Calculated properties

r2SCAN predicts that Rh₆LaSiAs₃ (#187) has a CIE L* of 78, a CIELAB a* of -2, a CIELAB yellow-blue coordinate b* of 0.00 and a C* of 2.
r2SCAN gives CuIrZr₂ (#26) a CIE L* of 77, a CIELAB a* of 1, a CIELAB yellow-blue coordinate b* of 2 and a C* of 2.